* Si5Ge3 [#215], biaxial ε∥ = -2%, (110) plane: PBEsol average volume per atom 20.3 Å³/atom